{"formula": "Si(111) covered by 1 ML Br (one per top Si atom)", "case": "etch step (*Si)2SiBr2 → the surface without it + SiBr2(g) (SiBr2 leaving; once the site has reacted with 1 HBr), A = 1.15 nm² per surface cell", "xc": "HSE06-D3(BJ)//r²SCAN+rVV10", "remark": "not checked against measurements; includes the strain of a crowded layer; other bonds change too", "reaction energy to the adsorbed products, before desorption [eV]": 0.68}
{"formula": "amorphous SiO2 film surface with an areal OH density of 4.1/nm²", "case": "reaction Ru(tmm)(CO)3 → Ru(tmm)(CO)2* + CO (Ru(tmm)(CO)3 = tricarbonyl(trimethylenemethane)ruthenium) at a full inhibitor layer of (tert-butyl)(dimethylamino)dimethylsilane (bound by SiMe2(tBu)(NMe2) + H* → SiC6H15* + C2H7N; 2.1 per nm²), slab cell with a surface area of 1.45 nm²", "xc": "HSE06-D3(BJ)//r²SCAN+rVV10", "remark": "not checked against measurements; one patch of a glass that a learned potential made; the slab has a lower form", "ΔE_rxn (separated reactants → adsorbed products) [eV]": 1.59, "ΔE_rxn (separated reactants → separated products) [eV]": 1.41}
{"formula": "Ti(CH3)Cl2* → TiCl2* + CH3* on TiSi2(021) (C49, Si-term., a < c < b)", "xc": "rev-vdW-DF2", "remark": "this method puts whole depositions too far uphill; the surface itself rearranges", "reaction energy for separately adsorbed reactants and products [eV]": -0.71}
{"formula": "reaction of adsorbed RuHF4 with adsorbed H to form adsorbed RuF4 and adsorbed H2 on the Al-terminated (100) facet of RuAl", "xc": "rev-vdW-DF2", "remark": "this method puts whole depositions too far uphill", "reaction energy for separately adsorbed reactants and products [eV]": 0.10}
{"formula": "otherwise adsorbate-free Si(001)-(2×1)", "case": "reaction Cl* + H* → HCl(g) (recombinative desorption) at the two atoms of one dimer (Si-Cl and C-H), lateral cell area of 2.36 nm²", "xc": "RPBE//r²SCAN+rVV10", "remark": "not checked against measurements", "E_rxn to fully separated products [eV]": 2.59, "reaction energy to the adsorbed products, before desorption [eV]": 2.73, "energy needed to release the adsorbed product into the gas phase [eV]": -0.14}
{"formula": "bare Mo(110) surface", "case": "reaction MoO2Cl2 → MoOCl2* + O* at a full inhibitor layer of phenol (bound by phenol → C6H5O* + ½ H2; 2.6 per nm²), slab cell with a surface area of 1.54 nm²", "xc": "r²SCAN+rVV10", "remark": "not checked against measurements", "ΔE_rxn (separated reactants → adsorbed products) [eV]": -1.57}
{"formula": "reaction between surface-bound Zn(C2H5) and H that leaves Zn and C2H6 adsorbed on the (111) plane of iridium", "xc": "r²SCAN+rVV10//rev-vdW-DF2", "remark": "this method puts whole depositions too far uphill", "reaction energy for separately adsorbed reactants and products [eV]": 0.03}
{"formula": "splitting of Mo(C6H6)2* into Mo(C6H6)* and C6H6* on the tetragonal MoSi2(112) surface with silicon as the outermost layer", "xc": "rev-vdW-DF2", "remark": "this method puts whole depositions too far uphill", "reaction energy for separately adsorbed reactants and products [eV]": -3.19}